Simulation summary

formula	method	plasma frequency [eV]	RMS Fermi velocity [×10⁵ m/s]	ρ_0 × λ [×10⁻¹⁶ Ω m²]
AuCu3-type GdSn3	DFT-r2SCAN	6.64	9.11	11.1